Calculated properties

tetragonal ZrRu2Ge2 (space group I4/mmm) by MACE-MPA-0 (machine-learned potential) → modulus of rigidity (Hill average) 37.29 GPa, aggregate Young's modulus Y (VRH) 103.8 GPa, elastic tensor component C11 209.7 GPa, elastic tensor component C12 125.9 GPa, elastic tensor component C13 130.9 GPa, elastic tensor component C33 243.9 GPa